the reaction WO(OH)* + H* → WO* + H2O* on Si-terminated tetragonal WSi2(112) was studied in optB88-vdW//rev-vdW-DF2 (remark: the same calculation in rev-vdW-DF2 missed its lab check; the saddle is only one stage's, and another may be higher; DFT didn't follow the whole path), where its activation barrier from the separately adsorbed reactants equals 1.88 eV. the reaction Rh(acac)3* + O* → Rh(acac)2* + CH3C(O)2CHC(CH3)O* on Rh(111) precovered with 5.1 O per nm² (1.57 nm² cell, acac: acetylacetonate) was studied in RPBE//rev-vdW-DF2 (remark: the barrier may be too low, as DFT didn't follow the whole path; DFT didn't follow the whole path), where its activation barrier from the separately adsorbed reactants equals 1.59 eV.